| Formula | Case | Theory | Remark | Result |
|---|---|---|---|---|
| cubic diamond (C) | Cd substitutional, defect charge +1, electron spin 3/2, local symmetry close to T_d | DD-PBE0 on HSE06 geometries | - | integrated spin density summed over all C sites 2.69 electrons; integrated spin density summed over all Cd sites 0.30 electrons |
| clean TiN(100) slab | C atom (bonded to 2 H and 2 C; one of 2 alike) of intact adsorbed BuOH, adsorption density 0.86 nm⁻² | r2SCAN ΔSCF on r2SCAN+rVV10 geometries | not checked against measurements; the hole is probably overscreened in this small cell | core-level C 1s binding-energy shift (relative to C bonded to 2 H and 2 C in gaseous BuOH, a mean over 2 such atoms, after adding the adsorbate-free surface's work function) -1.20 eV; final-state (screening) part of the C 1s shift (relative to C bonded to 2 H and 2 C in gaseous BuOH, a mean over 2 such atoms, after adding the adsorbate-free surface's work function) -1.81 eV |